First-principles data

We ran r2SCAN+rVV10 on a freestanding (101)-oriented monoclinic Hf0.5Zr0.5O2 (P21/c) thin film with a thickness of 8 cation layers (alternating Hf and Zr planes, 3 H2O adsorbed per 41 Å² cell on each surface) (remark: not checked against measurements) and found that its average metal–oxygen bond distance for surface O bonded to 3 cations is 2.09 angstrom, its mean QTAIM charge of surface O with 3 nearest-neighbour cations is -1.30 e, its mean cation–OH bond distance for 1-fold coordinated OH at the surface is 2.07 angstrom, its average q_Bader of surface OH bound to 1 cation is -0.69 e, its average M–OH bond length for surface OH coordinated to 2 cations is 2.16 angstrom and its mean net Bader charge of OH bridging 2 cations at the surface is -0.69 e.
We ran r2SCAN+rVV10 on an isolated slab with 8 metal-atom layers built from bulk P42/nmc HfO2 in the (101) orientation (Miller indices referred to a 3.6 × 3.6 × 5.2 Å cell, 4 H2O adsorbed per 45 Å² surface cell on each side) (remark: not checked against measurements; it may have no barrier to the lower form; only metastable) and found that its average metal–oxygen bond distance for surface O bonded to 3 cations is 2.07 angstrom, its mean QTAIM charge of surface O with 3 nearest-neighbour cations is -1.29 e, its average metal–oxygen bond distance for surface O bonded to 4 cations is 2.23 angstrom, its mean QTAIM charge of surface O with 4 nearest-neighbour cations is -1.33 e, its mean cation–OH bond distance for 1-fold coordinated OH at the surface is 2.11 angstrom and its average q_Bader of surface OH bound to 1 cation is -0.70 e.